DFT results

GaS/PtTeS bilayer / HSE06 with r2SCAN's spin-orbit shift / computed bandgap of PtTeS 1.23 eV / computed bandgap of GaS 3.30 eV
MoSi2N4/GeS bilayer / HSE06 with r2SCAN's spin-orbit shift / computed bandgap of GeS 2.38 eV / computed bandgap of MoSi2N4 2.40 eV
WS2/PtSeS bilayer / HSE06 with r2SCAN's spin-orbit shift / computed bandgap of PtSeS 2.11 eV / computed bandgap of WS2 2.04 eV
MgCl2/MgPSe3 bilayer / HSE06 with r2SCAN's spin-orbit shift / computed bandgap of MgPSe3 3.04 eV / computed bandgap of MgCl2 7.44 eV